DFT results

CdHgSTe (P3m1, trigonal), +1% uniaxial strain parallel to [0001] by DFT (PBE) → cell volume per atom 31.5 Å³ per atom
1T-SnS2, (0001)-plane biaxial strain: +1% by PBE+D3(BJ) → cell volume per atom 22.8 Å³ per atom
Ba2SnTiO6 (P4/mmm), at 2 GPa by rigid-ion Morse (force field) → cell volume per atom 13.3 Å³ per atom
Mo3SnS8 (P-6m2, hexagonal) by PBE+D3(BJ) → cell volume per atom 18.3 Å³ per atom
ScTaSb2Cl2 (P2/m, monoclinic) by rev-vdW-DF2 → cell volume per atom 24.3 Å³ per atom
TiGeSi (C2/c, monoclinic) by PET-OMAD-S (machine-learned potential) → cell volume per atom 14.6 Å³ per atom
LaAgGa3 (I-4m2, tetragonal) by PBE+D3 → cell volume per atom 20.4 Å³ per atom
Na3VAs2Cl2 (Fmm2), at 2 GPa by SCAN → cell volume per atom 22.4 Å³ per atom